Computed values

formula & space group & functional & remark & ω$_{max}$(Γ) [1/cm] \\
\hline
CoCuGa$_{2}$ & I-4m2 & r²SCAN & without LO-TO splitting & 237 \\
Hf$_{2}$ZnN & P6$_{3}$/mmc & HSE & without LO-TO splitting & 557 \\
Ta$_{8}$Si$_{3}$Ge & P422 & HSE & without LO-TO splitting & 437 \\
CaSc$_{2}$HfO$_{6}$ & R-3 & GGA-PBEsol & without LO-TO splitting & 633 \\